Computed values

- Al3As2Sb (space group P31m): PET-OMat-S+D3(BJ) (machine-learned potential) B0 66 GPa
- Cu3PS4 (space group P-43m): r²SCAN B0 88 GPa
- TaMoAsP (space group Imm2): PET-OMat-S (machine-learned potential) B0 189 GPa
- V4MoGe3 (space group I4/mcm): GGA-PBEsol B0 199 GPa